According to DFT-LDA, SrCaCu$_4$O$_6$ in Pmm2 (remark: doubtful: it includes the strain energy of another functional's geometry) has an excess enthalpy over a mechanical mixture of Pmmn SrCu$_2$O$_3$ and Pmmn CaCu$_2$O$_3$ of 2.282 meV/atom.